Calculated properties

vanadium nickel silicide (VNiSi) (space group No. 216), neutral vanadium on the Ni site, 24-atom cell, chemical potentials of the pure elements by PET-OMat-S (machine-learned potential) -> E$_{f}$ 1.55 eV